Pb2HfTiO6 (P4mm, tetragonal) | MACE-MPA-0 (machine-learned potential) | volume: 14 Å³ per atom
α-lithium aluminate (R-3m, rhombohedral), -1% biaxial strain in the (0001) plane | DFT-PBEsol | computed band gap: 6.4 eV
Al4AsSb3 (R3m, rhombohedral), +2% biaxial strain in the (0001) plane | DFT-PBE | volume: 30 Å³ per atom
goethite (HFeO2) (Pnma, orthorhombic), +2% biaxial strain in the (010) plane | DFT-PBE (remark: doubtful) | hole mass (harmonic mean over directions): 1.545 m_e
Au5Sb (R32, rhombohedral), +1.6% biaxial strain in the (0001) plane, other dimensions held | PET-OMat-S (machine-learned potential) | energy relative to the unstrained cell: 6.905 meV/atom | mean in-plane stress, positive in tension: 3.413 GPa
lanthanum niobate (LaNbO4) (P2/c, monoclinic) | MACE-MPA-0 (machine-learned potential) | bulk modulus: 127 GPa; vs measured: LaNbO4 (C2/c): bulk modulus = 111 GPa
ScInN2 (R-3m), at 4 GPa | DFT-PBEsol | static dielectric constant: 38
Ti3W3Al2C4 (P3m1, trigonal) | SCAN (remark: doubtful: it includes the strain energy of another functional's geometry) | formation energy: -0.4 eV per atom
InCr2FeO4I4, sheet | DFT-HSE06 (remark: not the ground state) | largest spin moment on one atom: 3.944 μB
Cs2AlGaS4 (C2, monoclinic), -1.2% biaxial strain in the (001) plane | GW (G0W0@PBEsol) | computed band gap: 5.0 eV
TaSiC2 (P3m1, trigonal), on the lattice of VSiC2 | DFT-PBEsol | mean distance to the nearest neighbour: 1.881 Å | mean distance from the Ta site to its 4 nearest neighbours: 1.991 Å
La2YSc3O9 (P4/mmm, tetragonal) | DFT-r2SCAN | formation energy: -3.6 eV per atom